Computed values

monoclinic C$_{6}$H$_{5}$N$_{3}$OS (#4) | HSE06+D3(BJ) | theoretical VBM–CBM gap: 3.52 eV
tetragonal SrMgZnSi$_{2}$ (strontium magnesium zinc silicide) (#131) | PBEsol | V/N: 20.2 A^3/atom